At the LDA level, MnFeSe$_{2}$ (P$\bar{4}$m2) (uniaxial [001] strain of -1.5%) shows a density of states within about 0.2 eV of the Fermi energy of 0.922 states/eV per atom, an average Fermi velocity of 2.329 10⁵ m/s, a spin polarisation of the electronic states near the Fermi level of 3.28 % and a maximum local spin moment of 1.683 Bohr magnetons.